When a random substitutional alloy of Sr2Cr0.25Al0.75TaO6 (space group Fm-3m) is calculated with r2SCAN+U, the mean sizes of spin moments in atomic spheres (Cr) is 2.36 μB.
We ran r2SCAN on the (10-11) CGaTa2 MAX phase surface (terminated by a half layer of C over Ga) and found that its work function is 4.33 eV.
We ran HSE06 on the (001) CrFO4S surface (space group C2/c) (terminated by a half layer of Cr over O, from the bulk band edges) and found that its electron affinity is 5.63 eV.
When the (103) AsGe5Te4 surface (space group I4/mmm) (terminated by Ge over Te and Ge) is calculated with r2SCAN+rVV10, the work function is 4.71 eV.
We ran r2SCAN+rVV10 with HSE06 band edges on Se on Zn's site in Cd4ZnSe5 (space group R3m) (in the growth that favours it most) and found that its formation energy with Fermi level in mid gap is 0.97 eV.
We ran HSE06 on the (101) LiORb surface (space group Pnma) (terminated by 2 Rb over O, from the bulk band edges) and found that its electron affinity is -0.65 eV.
We ran r2SCAN+rVV10 with HSE06 band edges on substitutional carbon on the bismuth site (C_Bi) in BaBi4Mg5 (space group P-3m1) (site 2d at 1/3 2/3 0.4) and found that its transition level above valence band (0/-1) is 0.01 eV and its transition level below conduction band (0/-1) is 0.58 eV.
When the (001) AsLa4Se3 surface (space group I4/mmm) (terminated by La2Se2 over La2AsSe) is calculated with r2SCAN+rVV10, the work function is 2.37 eV.
We ran r2SCAN on CHoRu2Si (space group Cmcm) and found that its energy of formation is -0.71 eV/atom.
We ran r2SCAN with HSE06 band edges on substitutional chlorine on the selenium site (Cl_Se) in Ag2PSe3 (space group P2_12_12_1) (site 4a at 0.24 0.2 0.79) (remark: further charges may be stable) and found that its transition level above valence band (+1/-1) is 0.72 eV and its transition level below conduction band (+1/-1) is 1.15 eV.
We ran r2SCAN with HSE06 band edges on Pm on Hf's site in Hf3SnO8 (space group P2) (site 1c at 0.5 0.5 0) (remark: 4f levels left out) and found that its transition level above valence band (0/-1) is 1.03 eV and its transition level below conduction band (0/-1) is 4.48 eV.
We ran DD-RSH-CAM on substitutional rhodium on the silicon site (Rh_Si) in alpha-N4Si3 (space group P31c) (site 6c at 0.08 0.51 0) and found that its zero phonon line (electron capture at charge 0) is 4.30 eV, its relaxation energy (electron capture at charge 0) is 0.83 eV, its mean phonon energy (electron capture at charge 0) is 106 meV, its lower bound on the Huang Rhys factor (electron capture at charge 0) is 7.8, its classical barrier to nonradiative capture (electron capture at charge 0) is 3.64 eV and its emission peak if radiative (electron capture at charge 0) is 3.47 eV.